WTiTe2Se2, sheet by WC => calculated band gap E_g 0.00 eV
trigonal Ga₃SbAs₂(112̄0) slab (space group P3m1), 8.4 Å film by HSE06 => calculated band gap E_g 1.49 eV
monoclinic HfSeS (space group C2/m) by GW (G0W0 from PBE) => calculated band gap E_g 1.26 eV
monoclinic Hf₉Ta₃In₁₀ (space group C2/m) by r2SCAN => calculated band gap E_g 0.00 eV